Simulation summary

Calculations on Y₆WO₁₂ (R3̄) with DFT-HSE06 yield a computed band gap of 4.6 eV.
Calculations on Hf3GeO8 (I-42m) with evGW0 yield a computed band gap of 7.2 eV.
Calculations on ThRu3Si2 (P6/mmm) with r²SCAN+rVV10 yield a computed band gap of 0.0 eV.
With r²SCAN+rVV10, we obtain for Co₂Nb₄S₁₃ (C2/m) a computed band gap of 0.0 eV.